DFT results

| Crystal | Space group | Functional | Bulk modulus B [GPa] |
|---|---|---|---|
| Au1 Pd2 Zr1 | I4/mmm, no. 139 | hybrid DFT (HSE06) | 177 |
| Pb4CdS3Se2 | I4mm | DFT (PBEsol) | 56 |
| Mg6BeSe3Te4 | R3m | DFT (PBEsol) | 42 |
| In2SbSe | P4/mmm | hybrid DFT (HSE06) | 58 |